First-principles data

* ordered Si0.25Ge0.75 [Cm]: MACE-MPA-0 (machine-learned potential) enthalpy of mixing ΔH_mix with respect to pure C2/m silicon and C2/m germanium 2.424 meV atom⁻¹
* Si5Ge3 [Cm]: MACE-MPA-0 (machine-learned potential) enthalpy of mixing ΔH_mix with respect to pure C2/m silicon and C2/m germanium 5.48 meV atom⁻¹